Computed values

Q: What does GGA-PBEsol give for La2FeZnO6 in R-3 (at 20 GPa)?
A: The V/N is 10.4 Å3/atom.

Q: What does GGA-PBEsol give for CsRbKSb in F-43m?
A: The Voigt–Reuss–Hill shear modulus is 8.11 GPa, the E_VRH is 20.25 GPa, the second-order elastic constant C11 is 19.86 GPa, the second-order elastic constant C12 is 10.22 GPa and the second-order elastic constant C44 is 11.49 GPa.